Calculated properties

compound	space group	method	remark	result
RbLiCdS₂	I4̄m2	PET-OMat-S (machine-learned potential)	-	C44 5.10 GPa; Hill-averaged Poisson ratio 0.310; polycrystalline P-wave velocity 3.360 km s⁻¹; transverse wave speed c_T in a polycrystalline solid 1.764 km s⁻¹; Θ_D (elastic) 200.6 K
In₃PBi₂	P3m1	DFT (PBEsol)	-	C44 14.65 GPa; Hill-averaged Poisson ratio 0.331; polycrystalline P-wave velocity 3.089 km s⁻¹; transverse wave speed c_T in a polycrystalline solid 1.554 km s⁻¹; Θ_D (elastic) 161.1 K
Ti₄MoCo₃	P4/mmm	PET-OMat-S (machine-learned potential)	-	C44 47.60 GPa; Hill-averaged Poisson ratio 0.353; polycrystalline P-wave velocity 5.763 km s⁻¹; transverse wave speed c_T in a polycrystalline solid 2.746 km s⁻¹; Θ_D (elastic) 382.9 K
PtPbF₆	R3̄	PET-OMat-S (machine-learned potential)	-	C44 19.81 GPa; Hill-averaged Poisson ratio 0.177; polycrystalline P-wave velocity 2.019 km s⁻¹; transverse wave speed c_T in a polycrystalline solid 1.264 km s⁻¹; Θ_D (elastic) 160.7 K
Cu3VSe3Te	R3m	PET-OMAD-S+D3(BJ) (machine-learned potential)	-	C44 26.24 GPa; Hill-averaged Poisson ratio 0.284; polycrystalline P-wave velocity 3.498 km s⁻¹; transverse wave speed c_T in a polycrystalline solid 1.923 km s⁻¹; Θ_D (elastic) 233.8 K
CaRh₃InGe	P6̄m2	hybrid DFT (HSE06)	-	C44 73.85 GPa; Hill-averaged Poisson ratio 0.310; polycrystalline P-wave velocity 4.995 km s⁻¹; transverse wave speed c_T in a polycrystalline solid 2.620 km s⁻¹; Θ_D (elastic) 329.5 K
LiFeSn₂O₆	R3	rigid-ion Morse (force field)	not the ground state	C44 65.96 GPa; Hill-averaged Poisson ratio 0.285; polycrystalline P-wave velocity 6.581 km s⁻¹; transverse wave speed c_T in a polycrystalline solid 3.608 km s⁻¹; Θ_D (elastic) 538.6 K
defect chalcopyrite ZnGa₂Te₄	-	DFT (PBEsol)	-	C44 29.07 GPa; highest zone-center phonon frequency of the computed cell 213.9 cm^-1; Hill-averaged Poisson ratio 0.243; polycrystalline P-wave velocity 3.328 km s⁻¹; transverse wave speed c_T in a polycrystalline solid 1.939 km s⁻¹; Θ_D (elastic) 207.1 K
MgCeCo₂P₂	P3̄m1	SevenNet-l3i5 (machine-learned potential)	-	C44 58.75 GPa; Hill-averaged Poisson ratio 0.321; polycrystalline P-wave velocity 5.632 km s⁻¹; transverse wave speed c_T in a polycrystalline solid 2.894 km s⁻¹; Θ_D (elastic) 392.2 K
Sr2Ir	Fm-3m	DFT (LDA)	-	C44 11.09 GPa; Hill-averaged Poisson ratio 0.325; polycrystalline P-wave velocity 3.236 km s⁻¹; transverse wave speed c_T in a polycrystalline solid 1.649 km s⁻¹; Θ_D (elastic) 178.8 K
Rh₄Ga₃Ge	P4/mmm	SevenNet-l3i5 (machine-learned potential)	-	C44 28.13 GPa; Hill-averaged Poisson ratio 0.431; polycrystalline P-wave velocity 4.551 km s⁻¹; transverse wave speed c_T in a polycrystalline solid 1.582 km s⁻¹; Θ_D (elastic) 220.5 K
BaCa₂Bi₂	P3̄m1	PET-OMAD-S (machine-learned potential)	-	C44 22.06 GPa; Hill-averaged Poisson ratio 0.269; polycrystalline P-wave velocity 2.963 km s⁻¹; transverse wave speed c_T in a polycrystalline solid 1.667 km s⁻¹; Θ_D (elastic) 162.3 K
LuY₄	I4/m	PET-OMAD-S (machine-learned potential)	-	C44 28.10 GPa; Hill-averaged Poisson ratio 0.271; polycrystalline P-wave velocity 3.366 km s⁻¹; transverse wave speed c_T in a polycrystalline solid 1.886 km s⁻¹; Θ_D (elastic) 201.1 K
LaCuGa₂Al₄	P4/mmm	PET-MAD-S 1.6 (machine-learned potential)	-	C44 54.40 GPa; Hill-averaged Poisson ratio 0.249; polycrystalline P-wave velocity 5.377 km s⁻¹; transverse wave speed c_T in a polycrystalline solid 3.108 km s⁻¹; Θ_D (elastic) 389.5 K
MgScSi₂	P4/mmm	MACE-MPA-0 (machine-learned potential)	-	C44 50.74 GPa; Hill-averaged Poisson ratio 0.254; polycrystalline P-wave velocity 6.662 km s⁻¹; transverse wave speed c_T in a polycrystalline solid 3.824 km s⁻¹; Θ_D (elastic) 492.3 K
InGa₆Sb₇	I4̄m2	PET-MAD-S 1.6 (machine-learned potential)	-	C44 34.65 GPa; Hill-averaged Poisson ratio 0.261; Vickers hardness (empirical model) 4.038 GPa; polycrystalline P-wave velocity 3.868 km s⁻¹; transverse wave speed c_T in a polycrystalline solid 2.200 km s⁻¹; Θ_D (elastic) 235.0 K
Ba₃As₂Bi	P6̄2m	PET-OMAD-S+D3(BJ) (machine-learned potential)	-	C44 19.63 GPa; Hill-averaged Poisson ratio 0.315; polycrystalline P-wave velocity 3.033 km s⁻¹; transverse wave speed c_T in a polycrystalline solid 1.577 km s⁻¹; Θ_D (elastic) 159.0 K
FeGaGe	F-43m	DFT (PBEsol)	-	C44 47.12 GPa; Hill-averaged Poisson ratio 0.364; polycrystalline P-wave velocity 5.093 km s⁻¹; transverse wave speed c_T in a polycrystalline solid 2.352 km s⁻¹; Θ_D (elastic) 322.9 K
Ni₂AgGe	P4/mmm	MACE-MPA-0 (machine-learned potential)	-	C44 75.67 GPa; Hill-averaged Poisson ratio 0.362; polycrystalline P-wave velocity 4.698 km s⁻¹; transverse wave speed c_T in a polycrystalline solid 2.186 km s⁻¹; Θ_D (elastic) 309.2 K
BaAg2Zn	R-3m	MACE-MPA-0 (machine-learned potential)	-	C44 10.79 GPa; Hill-averaged Poisson ratio 0.298; polycrystalline P-wave velocity 2.808 km s⁻¹; transverse wave speed c_T in a polycrystalline solid 1.507 km s⁻¹; Θ_D (elastic) 166.5 K
Sc4SbGaN2	P-6m2	PET-OMat-S (machine-learned potential)	-	C44 65.59 GPa; Hill-averaged Poisson ratio 0.244; polycrystalline P-wave velocity 6.222 km s⁻¹; transverse wave speed c_T in a polycrystalline solid 3.621 km s⁻¹; Θ_D (elastic) 469.6 K
Au5GeSb	P4/mmm	MACE-MPA-0 (machine-learned potential)	-	C44 13.92 GPa; Hill-averaged Poisson ratio 0.459; polycrystalline P-wave velocity 2.752 km s⁻¹; transverse wave speed c_T in a polycrystalline solid 0.761 km s⁻¹; Θ_D (elastic) 95.25 K
YInOSe₂	P4/nmm	MACE-MPA-0 (machine-learned potential)	-	C44 26.53 GPa; Hill-averaged Poisson ratio 0.300; polycrystalline P-wave velocity 4.363 km s⁻¹; transverse wave speed c_T in a polycrystalline solid 2.330 km s⁻¹; Θ_D (elastic) 276.6 K
Sc₂TiMnAu₈	I4/mmm	PET-OMat-S (machine-learned potential)	-	C44 57.33 GPa; Hill-averaged Poisson ratio 0.339; polycrystalline P-wave velocity 3.697 km s⁻¹; transverse wave speed c_T in a polycrystalline solid 1.824 km s⁻¹; Θ_D (elastic) 233.2 K
CsRbZnS	F4̄3m	DFT (PBEsol)	-	C44 11.75 GPa; Hill-averaged Poisson ratio 0.294; polycrystalline P-wave velocity 2.683 km s⁻¹; transverse wave speed c_T in a polycrystalline solid 1.449 km s⁻¹; Θ_D (elastic) 150.8 K
VRuNi	P6̄m2	PET-OMat-S (machine-learned potential)	-	C44 51.00 GPa; Hill-averaged Poisson ratio 0.345; polycrystalline P-wave velocity 6.016 km s⁻¹; transverse wave speed c_T in a polycrystalline solid 2.926 km s⁻¹; Θ_D (elastic) 419.7 K
NbTaRuC	P6̄m2	PET-OMAD-S (machine-learned potential)	-	C44 53.49 GPa; Hill-averaged Poisson ratio 0.332; polycrystalline P-wave velocity 5.610 km s⁻¹; transverse wave speed c_T in a polycrystalline solid 2.811 km s⁻¹; Θ_D (elastic) 394.0 K
Ca₄Zr₃PbO₁₂	Im3̄m	BEEF-vdW	-	C44 57.14 GPa; Hill-averaged Poisson ratio 0.281; polycrystalline P-wave velocity 7.115 km s⁻¹; transverse wave speed c_T in a polycrystalline solid 3.930 km s⁻¹; Θ_D (elastic) 534.3 K
VCu₃	Pm3̄m	hybrid DFT (HSE06)	-	C44 61.09 GPa; largest atomic spin magnetic moment 2.766 Bohr magnetons; Hill-averaged Poisson ratio 0.323; polycrystalline P-wave velocity 4.799 km s⁻¹; transverse wave speed c_T in a polycrystalline solid 2.455 km s⁻¹; Θ_D (elastic) 345.7 K
Ca2Zn3La	P4/mmm	SevenNet-0 (machine-learned potential)	-	C44 19.19 GPa; Hill-averaged Poisson ratio 0.298; polycrystalline P-wave velocity 3.756 km s⁻¹; transverse wave speed c_T in a polycrystalline solid 2.016 km s⁻¹; Θ_D (elastic) 227.4 K
InGa₄N₅	R3m	GFN1-xTB (tight binding)	-	C44 42.59 GPa; Hill-averaged Poisson ratio 0.283; Vickers hardness (empirical model) 7.206 GPa; polycrystalline P-wave velocity 5.289 km s⁻¹; transverse wave speed c_T in a polycrystalline solid 2.910 km s⁻¹; Θ_D (elastic) 403.9 K
Sc₂SbSe	R3m	PET-MAD-S 1.6 (machine-learned potential)	-	C44 43.38 GPa; Hill-averaged Poisson ratio 0.261; polycrystalline P-wave velocity 5.001 km s⁻¹; transverse wave speed c_T in a polycrystalline solid 2.843 km s⁻¹; Θ_D (elastic) 328.6 K